HISS run on V_O–N complex near the a-SiO2/a-InGaZnO4 interface, model 2, 1.2 Å into the a-InGaZnO4 from interface 1 (remark: one site in one model; the same calculation in HSE06 missed its lab check) finished: +1/0 CTL referenced to the VBM of amorphous InGaZnO4 = 2.47 eV
HISS run on a-Al2O3/a-InGaZnO4 interface with a nearby oxygen vacancy, interface 1, depth 3.8 Å into a-InGaZnO4, 3 gallium neighbors (remark: one site in one model; the glass itself may hold the carrier; a nearby site is lower; a lower state of another sort isn't counted; not converged with the cell's size; a lower structure may be missing; the same calculation in HSE06 missed its lab check) finished: +2/0 CTL referenced to the VBM of amorphous InGaZnO4 = 3.53 eV